At the harmonic transition-state theory on RPBE//rev-vdW-DF2 level, (CH3)2NNH2* dissociation to CH3N(CH2)NH2* and H* on Ru(0001) with 1.9 preadsorbed methylcyclopentadienyl groups per nm² (1.59 nm² cell) (remark: any barrier to entering the layer is left out; may be too fast, as any rise to the separated fragments isn't counted) shows a log10 of the reactive sticking coefficient at 300 °C, neglecting site blocking by the layer of -13.4.
According to harmonic transition-state theory on rev-vdW-DF2, MoOCl3* → MoCl3* + O* on Mo(110) precovered with 3.6 C2H5/nm² (1.12 nm² cell) (remark: this method missed its lab check on clean surfaces' barriers; the layer rearranges into a higher form than its reference, and a lower one may exist; only an estimate, as no saddle converged; may be too fast, as any rise to the separated fragments isn't counted) has a log10 of the reactive sticking coefficient at 300 °C, neglecting site blocking by the layer of 0.0.
At the harmonic transition-state theory on rev-vdW-DF2 level, chd* → cyclo[CH2CHCHCHCHCH]* + H* on the (111) facet of Rh precovered with 9.9 F per square nanometre (1.01 nm² cell, chd: 1,3-cyclohexadiene) (remark: this method missed its lab check on clean surfaces' barriers; any barrier to entering the layer is left out; may be too fast, as any rise to the separated fragments isn't counted) shows a log10 of the reactive sticking coefficient at 300 °C, neglecting site blocking by the layer of 0.0.